When a germanium substitutional on indium (site 3 of 3) in PtHgIn (P3m1, #156) (1/12 substitution) is calculated with PBEsol, the ΔE_sub is 0.3 eV. We ran HSEsol on a freestanding sheet of MoSeTe (Pmn2₁, #31) (1 layer thick) (remark: doubtful) and found that its ionisation energy is 5.3 eV. We ran PET-OMat-S (machine-learned potential) on CoPdGe (P4/nmm) and found that its V/N is 14 Å³ per atom. When ScGaAlInO6 (R3) is calculated with LDA, the CBM effective mass is 0.35 m₀. We ran PBEsol on the (11-20) surface of Sn2SiGe3 (P3m1) (4.2 Å film, hydrogen-capped) and found that its CBM depth below vacuum is 3.2 eV. When rutile GeO2 (P42/mnm) is calculated with PBE, the a-axis length is 4.487 Å and the unit-cell parameter c is 2.905 Å. As measured, it has a = 4.39, c = 2.86 Å (rutile). We ran LDA on the (100) surface of rutile-type PdF2 (P42/mnm) (12.0 Å film) and found that its theoretical energy band gap is 0.0 eV. We ran r2SCAN on brookite titanium dioxide (010) (Pbca, #61) (film thickness 9.3 Å) and found that its ionisation energy is 8.3 eV. When TiO2 (phase not stated) is measured, the ionisation energy is 7.3 eV. We ran PBE on a neutral tin-on-titanium antisite (site 2 of 3) in Ti₅SnN₆ (C2/m, #12) (24-atom supercell) and found that its average nearest-neighbor outward relaxation at the defect site is 0.015 Å and its maximum displacement of a host atom from its unrelaxed position is 0.157 Å. We ran PBE0@PBE on the (010) surface of Li4AlTaO6 (Amm2) (5.2 Å film) and found that its theoretical direct gap E_g,dir is 6.018 eV. When the (10-10) surface of TiMoN2 (P-3m1) (4.9 Å film) is calculated with rVV10, the DOS within ~0.2 eV of E_F is 0.499 states/eV per atom. When Nb2Se3Te (P3m1) (under +1% of biaxial strain in the (0001) plane) is calculated with LDA (remark: doubtful), the DOS within ~0.4 eV of E_F is 0.737 states/eV per atom. We ran PBEsol on a silicon substitutional on arsenic in wurtzite aluminum arsenide (P6₃mc, #186) (1/24 substitution) and found that its ΔE_sub is 2.1 eV. When hafnium silicate (001) (P2₁/c, #14) (film thickness 5.0 Å) is calculated with HSE06@PBE, the theoretical direct gap E_g,dir is 5.045 eV. When a freestanding sheet of In₂SeS (Cm, #8) (1 layer thick) is calculated with PET-OMAD-S+D3(BJ) (machine-learned potential), the formation enthalpy is -0.4 eV/atom. When a neutral As vacancy in In3Sb2As (P21) (24-atom cell, from the pure elements) is calculated with PBEsol (remark: doubtful: it includes the strain energy of another functional's geometry), the energy of formation is 2.4 eV. When the (100) surface of TiWO4 (I-4m2) (7.8 Å film) is calculated with r2SCAN, the mean NN distance is 1.883 Å, the separation of the film's two opposite outermost atomic planes is 6.873 Å and the shortest interatomic distance d_min is 1.770 Å. When Nb substituting for Ti (5-fold site) in Pb3ZrTi2O9 (Pm) (1 in 4) is calculated with PET-OMat-S+D3(BJ) (machine-learned potential), the ΔE_sub is 1.5 eV. When copper (311) (film thickness 4.3 Å) is calculated with LDA, the mean NN distance is 2.387 Å, the separation of the film's two opposite outermost atomic planes is 2.890 Å and the shortest interatomic distance d_min is 2.387 Å. When a neutral bromine interstitial in KNaBr₂F₈ (I422, #97) (24-atom supercell) is calculated with revPBE+D3(BJ), the theoretical largest energy gap near the Fermi level is 1.808 eV and the theoretical energy of the lowest unoccupied state relative to the highest occupied state is 0.627 eV. When In₂GaAs₃ (010) (Cc, #9) (film thickness 19.0 Å) is calculated with PBEsol, the ionisation energy is 4.9 eV. We ran PBEsol on TiPdGe (101̄0) (P6̄2m, #189) (film thickness 15.1 Å) and found that its DOS within ~0.2 eV of E_F is 0.753 states/eV per atom. When KYS₂ (112̄0) (R3̄m, #166) (film thickness 10.1 Å) is calculated with r2SCAN+D3(BJ), the CBM depth below vacuum is 2.3 eV. We ran r2SCAN0 on GaInO3 (R-3) and found that its theoretical energy band gap is 4.6 eV. When GaInO3 (β-Ga2O3 type, C2/m) is measured, the band gap is 3.3 eV (approximate). We ran PBEsol on zinc-blende copper(I) bromide (110) (film thickness 15.8 Å) (remark: doubtful: the cells may differ in a second way, such as a distortion that only some of them made, so their differences needn't come from the stated change) and found that its ionisation energy is 5.1 eV. We ran PBEsol on Co₂NiSi₆ (100) (I4/mmm, #139) (film thickness 5.6 Å) and found that its surface energy per unit area is 1.9 J/m2. We ran PBE on NiPt₅GeSi₅ (Pm, #6) and found that its V/N is 15 Å³ per atom. When Ge₅Si (010) (Imm2, #44) (12.1 Å layer with hydrogen surface passivation) is calculated with PBE, the ionisation energy is 4.4 eV. We ran PBE+D3(BJ) on a neutral Se vacancy (next to 2 Bi and 4 Sb) in BiSb3Se3Te3 (P1) (30-atom cell) and found that its average nearest-neighbor outward relaxation at the defect site is -0.117 Å and its maximum displacement of a host atom from its unrelaxed position is 0.359 Å. We ran PBE on Ga₂Al₃ (010) (C2/m, #12) (film thickness 8.8 Å) and found that its mean NN distance is 2.777 Å, its separation of the film's two opposite outermost atomic planes is 7.273 Å and its shortest interatomic distance d_min is 2.727 Å. We ran HSE06 on a thin film exposing the (110) face of cesium hexachlorotungstate(IV) (thickness ~7 Å, F replacing the outermost Cl atoms) and found that its theoretical direct gap E_g,dir is 0.834 eV. When NbW₄ (010) (Fmmm, #69) (film thickness 9.0 Å) is calculated with MACE-MPA-0 (machine-learned potential), the surface energy per unit area is 3.1 J/m2.